{"compound": "Pb2HfTiO6", "space_group": "P4mm", "system": "-0.8% biaxial strain in the (001) plane", "method": "GGA-PBE", "remark": "doubtful", "CBM effective mass [m0]": 0.88}
{"compound": "Cs2NaBr3", "space_group": "P-3m1", "method": "GGA-PBE", "CBM effective mass [m0]": 0.36}
{"compound": "cotunnite (PbCl2)", "space_group": "Pnma, No. 62", "system": "(010) plane strained biaxially by +2.25%", "method": "GGA-PBE", "remark": "doubtful", "CBM effective mass [m0]": 0.93}
{"compound": "monoclinic Ga1 In1 O3", "space_group": "C2/m, No. 12", "method": "GGA-PBEsol", "CBM effective mass [m0]": 0.18}